First-principles data

| Crystal | Symmetry | System | Theory | Remark | Result |
|---|---|---|---|---|---|
| lutetium indium nitride (Lu<sub>4</sub>InN<sub>3</sub>) | P6<sub>3</sub>/mmc | (0001) surface | r²SCAN | on the Lu side of (0001), next to Lu | r2SCAN dissociative adsorption energy of H<sub>2</sub> (adjacent fragments) -2.43 eV |
| lanthanum scandium oxide (La<sub>2</sub>Sc<sub>2</sub>O) | P-3m1 | - | r²SCAN | - | elastic shear modulus 19 GPa; Young's modulus 49 GPa |
| Hf<sub>4</sub>CN<sub>3</sub> | R-3m | - | r²SCAN | - | surface energy γ of the lowest-energy face in its most stable termination 1.74 J/m2; work function Φ for the most stable facet and termination 2.33 eV |
| ScPdZn<sub>2</sub> intermetallic | Fm-3m | - | r²SCAN | - | net spin moment 0.00 μB per atom |